DFT results

We ran HSE06 on r2SCAN geometries on a Zn atom (bonded to 4 O; 3.96 Å from the defect) at an O vacancy holding two H (charge 0; as two H on metals; the missing O was bonded to 2 In and 1 Ga; nearest metals Ga at 1.7 Å, In at 2.0 Å, In at 2.4 Å, Ga at 3.3 Å and Zn at 3.8 Å) in amorphous InGaZnO4 of low density (4.75 g/cm³) (remark: such values missed their lab check; a learned potential made the glass) and found that its nuclear quadrupole coupling constant C_Q of ⁶⁷Zn is -19.1 MHz.